First-principles data

| crystal | symmetry | case | method | substitution energy E_sub [eV] |
|---|---|---|---|---|
| InGa3S4 | No. 156 | gallium-site zinc (site 1 of 3), 1-in-12 replacement | SevenNet-l3i5+D3(BJ) (machine-learned potential) | 0.6 |